1. YGaN2 [P3m1], +2.4% biaxial strain in the (0001) plane, other dimensions held: PBEsol lowest optical phonon frequency at Γ (imaginary shown as negative) 123.2 cm-1
2. AuNbCSn [P3m1], at 0.5 GPa: r2SCAN+rVV10 average Fermi velocity 3.291 10⁵ m/s
3. CeTiO₂S [P4/mmm]: MACE-MPA-0 (machine-learned potential) modulus of rigidity (Hill average) 47.95 GPa, Young's modulus E in the Hill approximation 130.4 GPa, elastic modulus C11 274.7 GPa, elastic modulus C12 149.6 GPa, elastic modulus C13 77.62 GPa, elastic modulus C33 251.1 GPa
4. TiWCN [R3m], at 3 GPa: PET-OMAD-S (machine-learned potential) average volume per atom 10 Å³/atom
5. GePbCSn [P3m1]: MACE-MPA-0 (machine-learned potential) average volume per atom 23 Å³/atom
6. MnBiSbTe₄, two-dimensional crystal, +2.4% biaxial strain in its plane: PBE+U conduction band minimum below the vacuum level 4.4 eV
7. InSc₂AlO₆ [R3], +1% biaxial strain in the (0001) plane: LAK (remark: doubtful: it includes the strain energy of another functional's geometry) total energy per atom referenced to zero strain -8.484 meV per atom
8. W₂MoSi₆ [C222]: PBE a-axis lattice constant 4.616 Å, cell length b 8.005 Å, cell parameter along the c axis 6.637 Å, density ρ 8.561 g cm⁻³, ⟨dNN⟩ 2.574 Å, shortest Si–neighbor distance in the first coordination shell 2.567 Å